First-principles data

1. OH-terminated α-cristobalite SiO<sub>2</sub>(101) with 4.9 single Si-OH groups per nm², band of the torsion of OH bonded to Si (one mode per cell) at the reacting site before the step Hf-O-H* + ZnEt2 → Hf-O-ZnEt* + C2H6 (earlier: HfCl4 binds at O-H and loses Cl as HCl, then H2O replaces the grafted group's Cl with OH, releasing HCl (three times)), computational cell 1.6 nm² in area: PBEsol (remark: not checked against measurements) integrated IR absorption intensity per cell, polarised along the surface normal 2.8 km/mol